[GGA-PBEsol] Ru₂ZnAl₃ (P4/mmm): V/N = 13.6 Å3/atom
[GGA-PBEsol] ScIrSn (P6̄2m): V/N = 18.4 Å3/atom
[r²SCAN] CeNiAl₃Si (Cm): V/N = 16.9 Å3/atom
[SevenNet-0+D3(BJ) (machine-learned potential)] Sb6Se2Te7 (Cm): V/N = 30.3 Å3/atom
[r²SCAN] Hf₂Te₃ (R3̄): V/N = 28.1 Å3/atom
[GGA-PBEsol] LaCoBC (P4/nmm): V/N = 13.2 Å3/atom
[r²SCAN] Cs₂AgRhF₆ (Fm3̄m): V/N = 17.3 Å3/atom
[PET-OMAD-S (machine-learned potential)] Ir₂BiAsS₂ (P2₁): V/N = 17.7 Å3/atom